Computed values

With rev-vdW-DF2, we obtain for Bi replacing Sb in Ba3SbO6 in #148 (1/4 substitution) a density of states within about 0.4 eV of the Fermi level of 0.929 states/eV per atom.

Calculations on Ni2Pt6Nb in #12 with vdW-DF3-opt2 yield a density of states within about 0.2 eV of the Fermi level of 0.967 states/eV per atom.

With PBEsol, we obtain for a neutral S-site vacancy in Sc3Sb2S in #164 (24-atom supercell) a density of states within about 0.4 eV of the Fermi level of 0.426 states/eV per atom.

With PBEsol, we obtain for Ti5B3Si2 in C2/m a density of states within about 0.4 eV of the Fermi level of 0.519 states/eV per atom.

Calculations on the (11-20) surface of CsYMnBr6 in P312 (14.0 Å film) with LDA yield an ionization energy of 6.15 eV.

With rVV10, we obtain for As replacing Te (site 2 of 3) in Pt3HfSe5Te3 in #156 (1/9 substitution) a substitution energy of 0.48 eV.

With PET-MAD-S 1.6 (machine-learned potential), we obtain for Cs2CaI2Cl2 in I4/mmm a shear modulus (Hill average) of 6.02 GPa, a Young's modulus (Hill average) of 15.66 GPa, an elastic constant C11 of 27.81 GPa, an elastic constant C12 of 0.83 GPa, an elastic constant C13 of 7.72 GPa and an elastic constant C33 of 31.42 GPa.

With r²SCAN, we obtain for NbRb3S2Te2 in #42 a formation energy of -1.24 eV/atom.